First-principles data

At the r²SCAN level, actinium oxide [P-3m1] shows a net magnetic moment μ of 0.00 Bohr magnetons per atom.
According to r²SCAN+rVV10, the Ruddlesden-Popper Rb3Cd2Cl7 (001) surface has an ionization potential (semilocal DFT) of 6.42 eV and a CBM depth below vacuum (semi-local functional) of 3.20 eV.
According to r²SCAN, a neutral Al vacancy in BeAl2O4 [Pnma] (Al-rich) has an E_f of 12.83 eV.
At the r²SCAN level, Si: silicon with 2 O and 1 Si added, structure cc02be shows a net change in energy since the start of -0.79 eV.
According to r²SCAN+rVV10, ThNi3Al2 [Cmmm] has a net magnetic moment μ of 0.00 Bohr magnetons per atom.
At the G0W0 with the Bethe-Salpeter equation (from r²SCAN) level, Mg2OsH6 [Fm-3m] shows a calculated optical gap E_opt from G_0W_0 plus the Bethe-Salpeter equation of 4.45 eV, an energy of the lowest-lying direct excitonic state at the G₀W₀+BSE level of 4.47 eV and a calculated exciton binding energy included in the optical gap of 0.64 eV.
According to r²SCAN+rVV10, TlBO3 [Pnma] has an E_f of -1.60 eV per atom.
According to r²SCAN, zinc-doped silicon grown at 900 °C with a dopant concentration of 10^20.62 cm⁻³ has a decimal logarithm of the hole number density per cubic centimetre of 18.86 and a chemical potential excess over saturation of 0.863 eV.
At the r²SCAN level, Lu2Co2I [P-6m2] (remark: the magnetic order is undecided) shows a net magnetic moment μ of 0.58 Bohr magnetons per atom.
At the DD-r²SCANH with spin-orbit coupling level, ordered LiBa0.5Sr0.5Sb [Pmn21] shows a DD-r2SCANH minimum direct gap minus fundamental gap of 0.00 eV.
According to HSE06, tetragonal barium peroxide [I4/mmm] has a calculated band gap of 3.82 eV.
According to r²SCAN+rVV10, monoclinic Cu2SiS3 has a net magnetic moment μ of 0.00 Bohr magnetons per atom.
At the PBE level, B2 ScPd shows a mass density of 6.90 g cm⁻³, a cohesive energy of the solid of 4.81 eV per atom and a Fermi-level density of states of 0.68 per eV per atom.
At the r²SCAN level, Na3BaLaO4 [P21/m] shows a V/N of 17.2 Å³/atom.
According to TASK, RhOF [P21/c] has a calculated TASK lowest direct band gap minus fundamental band gap of 0.18 eV.
At the r²SCAN level, UCu4Au [F-43m] shows a V/N of 15.1 Å³/atom.
At the PBEsol rigid separation level, TiC/HfO2 (2.1 nm)/SiO2 (0.7 nm) gate stack with 3 vacancies in the oxygen plane, 4 vacancies in the contact plane and 3 N plus 1 O in the second plane shows a work of separation (WoS) of 10.9 J/m^2.
According to r²SCAN, Pa2Ni6Ir2P [Amm2] has a net magnetic moment μ of 0.00 Bohr magnetons per atom.
At the r²SCAN level, lanthanum scandate [Imma] shows an incompressibility of 163 GPa.
According to an optimally tuned hybrid (PBE-based, with a spin-orbit correction), Ruddlesden-Popper strontium orthotitanate [I4/mmm] has a calculated Eg,dir − Eg,fund (OT hybrid functional) of 0.16 eV.
According to r²SCAN, Y2Ag [Pnma] has an E_f of -0.22 eV per atom.
According to LDA, silver containing trace tin at 265 °C has a solute relaxation volume Ω_rel of 5.85 Å^3, an attempt frequency (ν*) of 2.29 THz, a diffusion activation energy Q_solute of 1.66 eV and a decimal logarithm of the solute diffusion coefficient in square centimetres per second of -17.45.
According to r²SCAN, CN|Si1Ge1Si1|F with 20×10¹² holes per cm² has a Stark-induced change in the band gap of 5 meV, an applied gate voltage of -5.89 V and a capacitive effective thickness of 1.80 nm.
At the r²SCAN level, SrAgSF [P4/nmm] shows a Debye velocity vD of 2.68 km s⁻¹, a fastest elastic wave speed in any crystal direction of 4.73 km s⁻¹, a minimum sound velocity over all directions of 2.11 km s⁻¹, an acoustic impedance Z (polycrystal) of 24.1 MRayl and a minimum lattice thermal conductivity at 300 K (Cahill model) of 0.68 W m-1 K-1.
At the r²SCAN level, strontium disulfide [I4/mcm] shows a mass density of 3.49 g cm⁻³, a decomposition energy (negative if stable) of 22 meV/atom and a cohesive energy of the solid of 4.19 eV per atom.
According to r²SCAN, AuO [C2/m] has a net magnetic moment μ of 0.00 Bohr magnetons per atom.
According to PBE, with faces that a learned potential relaxed and DFT didn't, EuIr2B2 [I4/mmm] (face: (0 0 1)) has a formation energy of a 5 nm nanoparticle from MLIP-relaxed slabs (no DFT relaxation) of -0.369 eV per atom.
At the r²SCAN level, BaRhIn3 [Pm-3m] shows a mass density of 7.01 g cm⁻³, a decomposition energy (negative if stable) of 76 meV/atom, a cohesive energy of the solid of 3.46 eV per atom and a Fermi-level density of states of 0.39 per eV per atom.
According to r²SCAN, Si(111) terminated with 2/3 Cl and 1/3 NC has an ionisation potential of 6.90 eV and an electron affinity of 6.14 eV.
According to HSE06+D3, ordered Ga0.5Al0.5P [R3m] has a V/N of 19.8 Å³/atom.
According to RPBE against the same mixture, Nd3CuAl5 [P2/m] (compare: mixture) has a RPBE energy relative to the mixture of competing phases of 16 meV/atom.
At the r²SCAN+rVV10, against HSE06's band edges level, a phosphorus-for-sulfur substitution in β-CsBiS2 shows a deepest defect energy level (above the VBM or below the CBM, whichever is closer) of 1.10 eV, an EC − ED of 1.10 eV and an acceptor ionization energy of the dopant of 1.24 eV.